ωB97X-D3(BJ) gives the transition state of the gas-phase ligand exchange Ta(N(CH3)2)5 + SiH2Cl2 → TaH(N(CH3)2)4 + SiHCl2N(CH3)2 (step 1 of 2 on the singlet surface) a Si–N distance (bond formed in the reaction) of 2.96 Å and a silicon-nitrogen bond order from Mayer analysis for the bond that the reaction forms of 0.09. B3LYP-D4/C-PCM gives the second transition state in the aqueous cleavage of the Si-N bond of Si(NH2)(OH)2-N(SiH3)2 (a cluster model of silicon nitride) by HF with HCl (3 further explicit waters, etchant at 1 mol/L, its parts already together, associative path; at this point: H transfer) a r(Si–N_leaving) of 1.821 Å and an absolute value of the imaginary frequency of 1023 cm^-1.